First-principles data

ZnAl2CGe (space group P3m1), at 16 GPa by DFT (PBE) => calculated band gap 0.00 eV
zinc(II) oxide by rigid-ion Morse (force field) => elastic constant C44 43.19 GPa, Poisson's ratio (Hill average) 0.380, longitudinal speed of sound in a polycrystal 5.909 km/s, transverse speed of sound in a polycrystal 2.597 km/s, elastic Debye temperature 385.3 K [measured: C44 42.47 GPa, Poisson's ratio 0.358 (single crystal), longitudinal speed of sound 6.33 km/s, transverse speed of sound 2835 m/s (ceramic, microwave sintered, extrapolated to zero porosity, ultrasonic velocity), Debye temperature 416 K (wurtzite, calorimetric, low-temperature limit)]
orthorhombic BaPbSn2O6 (barium lead tin oxide) (space group No. 25) by DFT (PBEsol) => calculated band gap 0.99 eV
monoclinic Au2CuSn intermetallic (space group No. 11) by DFT (PBEsol) => density 13.81 g/cm³, mean distance to the nearest neighbour 2.708 Å, lattice constant a 5.275 Å, lattice constant b 4.495 Å, lattice constant c 5.867 Å, β of the conventional cell 95.15 °
orthorhombic Pb2BiTaO6 (lead bismuth tantalum oxide) (space group No. 38), +1.5% (100) biaxial strain by DFT (PBEsol) => volume 17.0 Å³ per atom
Zn2BiNbN4 (space group Pm), -0.75% biaxial strain in the (010) plane by PET-OMAD-S (machine-learned potential) => volume 12.9 Å³ per atom
orthorhombic W3Mo3B2P2 (space group No. 38), biaxially strained by +2% in the (001) plane, cell otherwise fixed by PET-MAD-S 1.6 (machine-learned potential) => energy relative to the unstrained cell 17.75 meV/atom, mean in-plane stress, positive in tension 10.78 GPa
tetragonal SrSnZr2O6 (strontium tin zirconium oxide) (space group No. 123) by HSE06@PBE => calculated band gap 4.20 eV